Computed values

Calculations on Mo5LiAs4 (I-4, #82) with r²SCAN yield an E_f of -0.33 eV/atom.
Calculations on TcNiO3 (R32, #155) with r2SCAN+U yield an E_f of -1.52 eV/atom.
With rev-vdW-DF2, we obtain for ThCaSi2Se6 (R3, #146) an E_f of -1.05 eV/atom.
With r2SCAN+D4, we obtain for (C4H14N2)(ClO4)2 (C2/m, #12) an E_f of -0.29 eV/atom.
Calculations on MoCrCl6 (P-31m, #162) with r2SCAN+U+rVV10 yield an E_f of -1.32 eV/atom.
With GGA-PBE, we obtain for NbS2 (P63/mmc, #194) (spin polarisation off) an E_f of -1.06 eV/atom. Experimentally, NbS2 (phase not stated) has a formation enthalpy of -356 kJ/mol (298.15 K).
With GGA-PBE, we obtain for Li4CaTe3 (R-3m) an E_f of -1.20 eV/atom.
Calculations on V2FeSe4 (Cm, #8) with r²SCAN yield an E_f of -0.82 eV/atom.
Calculations on K2SbBr6 (P21/c, #14) with r2SCAN+rVV10 yield an E_f of -1.22 eV/atom.
With GGA-PBE, we obtain for MnBO4 (I-4, #82) an E_f of -1.72 eV/atom.
Calculations on RuCoCl6 (R3, #146) with r2SCAN+U+rVV10 yield an E_f of -0.83 eV/atom.
With r²SCAN, we obtain for TmScTeS2 (C2/m) an E_f of -2.03 eV/atom.
With vdW-DF3-opt2, we obtain for Sr2RaI2Br4 (P-3m1, #164) an E_f of -2.02 eV/atom.
With r2SCAN+rVV10, we obtain for TlCsCl3 (R-3, #148) an E_f of -1.62 eV/atom.
With r²SCAN, we obtain for Zn17Lu2 (R-3m, #166) an E_f of -0.24 eV/atom.
Calculations on ZnRe (R-3m, #166) with r²SCAN yield an E_f of 0.01 eV/atom.
With GGA-PBE, we obtain for AlEu2F7 (P21/c, #14) an E_f of -3.65 eV/atom.
With r²SCAN, we obtain for Mn2LaF7 (I4/mmm, #139) an E_f of -3.46 eV/atom.
Calculations on Ir4Ca3Ge4 (I-43m, #217) with r²SCAN yield an E_f of -0.75 eV/atom.
With r²SCAN, we obtain for Co2Pt8As (P4/mmm) an E_f of -0.12 eV/atom.
With r²SCAN, we obtain for RhPt2Si (C2/m, #12) an E_f of -0.56 eV/atom.
With r²SCAN, we obtain for Ni2Lu3NaGe6 (P6/mmm, #191) an E_f of -0.56 eV/atom.
With r2SCAN0, we obtain for cubic ZrCaF6 (Fm-3m, #225) an E_f of -4.23 eV/atom.
With r²SCAN, we obtain for MnAuZn (I4mm) an E_f of -0.24 eV/atom.
Calculations on Fe2AgO4 (R3m, #160) with r²SCAN yield an E_f of -1.10 eV/atom.
With r2SCAN+rVV10, we obtain for SbN (Pmn21, #31) an E_f of 0.30 eV/atom.
With GGA-PBE, we obtain for CuMnThGe2 (P42/mmc, #131) an E_f of -0.46 eV/atom.
With r²SCAN, we obtain for Cs3Li2Cl5 (P-4m2) an E_f of -2.17 eV/atom.
With GGA-PBE, we obtain for VAgO3 (C2/m, #12) (spin polarisation off) an E_f of -1.67 eV/atom.
Calculations on CuNi2Ti (P4/mmm, #123) with r²SCAN yield an E_f of -0.20 eV/atom.
Calculations on MnLi4O4F (I-4, #82) with r2SCAN+rVV10 yield an E_f of -2.29 eV/atom.
Calculations on NaB3O5 (C2221, #20) (spin polarisation off) with r2SCAN+rVV10 yield an E_f of -2.56 eV/atom. When NaB3O5 (monoclinic, P21/c) is measured, the formation enthalpy is -2299.1 kJ/mol, or -2.6476 eV/atom (298 K).